Computed values

crystal, case, functional, remark, result
α-cristobalite SiO2(101) with 4.9 single silanols per nm², "Cl atom (in Cl2H2MoNO; bonded to Mo; accepting an H bond from O; one of 2 alike) of the adsorbed product of the step O-MoOCl3* + NH3 → O-MoOCl2(NH2)* + HCl (earlier: MoOCl4 binds at O-H and loses Cl as HCl), coverage 0.61 per nm²", PBEsol ΔSCF on r2SCAN+rVV10 geometries, "its lab check passed, but had no case like this; the product may have lower forms", "core-level Cl 2p3/2 binding energy (from the vacuum level of the adsorbate-free surface, calibrated to one measured line) 204.39 eV"
Ru(0001)-(2×2) with 0.25 ML of O in hcp sites, "Cl atom (in Cl2Si; bonded to Si) of reacted SiHCl3 (split into Cl2Si (on O and Ru), H (on Ru) and Cl (on Ru)), surface concentration Γ = 0.99 nm⁻²", PBEsol ΔSCF on r2SCAN+rVV10 geometries, "its lab check passed, but had no case like this; other products may be lower", "core-level Cl 2p3/2 binding energy (from the Fermi level, calibrated to one measured line) 198.79 eV"
bare monoclinic-phase HfO2 (-111) substrate, "Cl atom (bonded to Hf of the surface) of reacted HCl (split into Cl (on Hf) and H (on O)), surface concentration Γ = 0.76 nm⁻²", HSE06 ΔSCF on r2SCAN+rVV10 geometries, "its lab check passed, but had no case like this; other products may be lower", "core-level Cl 2p3/2 binding energy (from the vacuum level of the adsorbate-free surface, calibrated to one measured line) 203.40 eV"